According to SevenNet-l3i5 (machine-learned potential), tetragonal TiPbSr₂O₆ in P4mm (remark: without LO-TO splitting) has a top zone-centre optical mode of 793 cm-1. At the PBE+D3(BJ) level, monoclinic Al₃InZn₂O₈ in Cm (-4.5% equibiaxial strain in (100), other strain components zero) (remark: doubtful) shows an orientationally averaged effective hole mass (harmonic average) of 2.036 m_0. According to DFT (PBEsol), B2 AlSc in Pm3̄m (biaxially strained by -1% in the (001) plane) has a lowest q = 0 optical phonon frequency ν_opt (minus sign if imaginary) of 291.8 cm-1. At the SevenNet-0 (machine-learned potential) level, monoclinic HfZrSr₂O₆ in C2/m shows a lowest q = 0 optical phonon frequency ν_opt (minus sign if imaginary) of 73.40 cm-1.